Simulation summary

Compound, Symmetry, System, Theory, Remark, Result, lab value
nickel aluminate spinel, -, -, PET-OMat-S (machine-learned potential), -, atomic volume 9.7 Å³/atom, -
cubic calcium zirconate, -, P = 4.5 GPa, r2SCAN, -, average electron effective mass 0.52 m₀, -
trigonal WMoS3Te, "P3m1, #156", -, MACE-MPA-0+D3(BJ) (machine-learned potential), -, atomic volume 19.1 Å³/atom, -
cubic LuScAuGa, "F-43m, #216", -, LDA, -, N(E) within ~0.2 eV of EF 0.704 states/eV per atom; ⟨vF⟩ 3.743 10⁵ m/s, -
SrSnS3, Pnma, +1.5% uniaxial strain along [100], MACE-MPA-0 (machine-learned potential), -, atomic volume 23.5 Å³/atom, -
Ba2LaAu3O7, Pmmm, -, BLYP, doubtful: it includes the strain energy of another functional's geometry, ΔHf -1.67 eV/atom, -
orthorhombic Sr3HfTi2O9, "Cmmm, #65", biaxially strained by -1% in the (001) plane, PBEsol, -, distance from oxygen to the furthest atom in its first coordination sphere 2.029 angstrom; strain perpendicular to the (001) plane 0.546 %, -
ZnTe, F-43m, -, PBE, -, unit cell dimension a 6.179 angstrom; ρ 5.433 g cm⁻³; mean nearest-neighbour distance 2.676 angstrom; minimum first-shell coordination distance d_min of Te 2.676 angstrom; distance from tellurium to the furthest atom in its first coordination sphere 2.676 angstrom, "a = 6.1 Å (cubic), density 5.668 g/cm³ (sphalerite)"
tetragonal LuOI (lutetium oxyiodide), "P4/nmm, #129", biaxially strained by +1% in the (001) plane, TASK, -, calculated Eg^dir 5.304 eV, -
orthorhombic ordered Ta0.75Nb0.25Ru, "Pmmm, #47", P = 3 GPa, BLYP, -, N(E) within ~0.2 eV of EF 0.889 states/eV per atom, -
monoclinic CoPd3SiGe3, "Pm, #6", -, PBEsol, -, mean distance d_avg of the 10 nearest atoms from the Pd site 2.680 angstrom, -
In2AlP3, P3m1, -1% biaxial strain in the (11-20) plane, PET-OMat-S (machine-learned potential), -, "energy difference ΔE with respect to the unstrained lattice 2.074 meV per atom; average in-plane normal stress (+ tensile, − compressive) -1.359 GPa", -
orthorhombic Ge2Si, "Imm2, #44", P = 4 GPa, PBEsol, -, atomic volume 20.7 Å³/atom, -
rhombohedral ordered Sn0.2Si0.8C, "R3m, #160", "+2.4% (10-10) biaxial strain, out-of-plane dimension fixed", PBE, -, calculated bandgap energy 0.98 eV, -
orthorhombic ordered W0.5Mo0.5N, "Pmma, #51", biaxially strained by +1.2% in the (010) plane, PET-OMat-S (machine-learned potential), -, "energy difference ΔE with respect to the unstrained lattice 6.582 meV per atom; average in-plane normal stress (+ tensile, − compressive) 8.384 GPa", -
orthorhombic ScTiN2, "Pmmn, #59", uniaxially strained by -2% along [010], PET-MAD-S 1.6 (machine-learned potential), -, atomic volume 10.2 Å³/atom, -